Calculated properties

Compound, Space group, Functional, Calculated band gap E_g [eV], experimental value
Li2Mg3Ge2Se8, P21/m, HSE06, 2.08, -
CaPdO2, I41/amd, r²SCANh, 1.61, -
hexagonal Bi₂Ge₃O₉, P6₃/m, r²SCANh, 4.56, -
rhombohedral strontium hexafluorosilicate, R-3, r2SCAN, 8.75, -
monoclinic Y₂Hf₃N₆, C2/m, HSE06, 1.40, -
hexagonal AuAlS₂, P6₃/mmc, r2SCAN, 1.97, -
monoclinic Ag₂CdSiO₄, Pc, r²SCAN+rVV10, 0.62, -
tetragonal Ac₃Ta₃N₈, P4/mbm, HSE06, 0.00, -
Sr4MgSiTe2Se, P63/mmc, r²SCAN+rVV10, 0.81, -
rhombohedral Li₃ScO₃, R-3, HSE06, 6.49, -
triclinic CuV₂O₅, P-1, r²SCANh, 1.23, -
cubic Ti₇WC₈, Fm-3m, r2SCAN, 0.00, -
trigonal Mg₅Bi₂Te₂, P-3m1, HSE06, 1.09, -
tetragonal NaSr₅Ca₂MnMo₇O₃₂, P-4, HSE06, 2.35, -
rhombohedral BiMg₂FeO₆, R3, HSE06, 2.78, -
NaLiF2, P4/mmm, r2SCAN, 8.15, -
potassium tetrasilicate wadeite, -, HSE06, 6.73, -
cubic CdIr₂Se₄, Fd-3m, r2SCAN, 0.92, -
monoclinic LuZrCo₂Si₂, P2₁/m, PBEsol, 0.00, -
cubic K₃LiSi₄, P2₁3, HSE06, 2.24, -
monoclinic silica, C2/m, r²SCAN+rVV10, 6.02, SiO2 (phase not stated): band gap 9.0 eV (300 K)
orthorhombic KBaSrYTi₄O₁₂, Amm2, HSE06, 3.88, -
BeV2Si21O48, C2, HSE06, 4.02, -
Cs9PTe3, Pm-3m, r²SCAN+rVV10, 0.80, -